Computed values

TiTa₄Nb₄ (I4/mmm, #139), (301) face
functional: r2SCAN+rVV10
E_vac − E_F: 4.8 eV

γ''-iron mononitride, (110) face, non-spin-polarized
functional: r2SCAN
E_vac − E_F: 5.0 eV

Ru₂Si (Pnma, #62), (210) face
functional: r2SCAN
E_vac − E_F: 4.9 eV

Pt₂Bi₃As (P2₁, #4), non-spin-polarized
functional: r2SCAN
mass density: 12.67 g cm⁻³
energy of cohesion: 3.79 eV/atom
D(E_F): 0.245 per eV per atom

TaNiB (Cmcm, #63)
functional: r2SCAN+rVV10
E_f: -0.7 eV/atom

Bi15Sc16RuO48 (R3)
functional: r2SCAN
compression modulus: 102 GPa

Mg₂NbN₃ (C2/m, #12)
functional: PBEsol
mass density: 4.92 g cm⁻³
energy above the lowest-energy combination of other phases: -111 meV/atom

Ag(C₄H₆N₂S)(NO₃) (P2₁, #4)
functional: HSE06
computed band gap E_g: 3.8 eV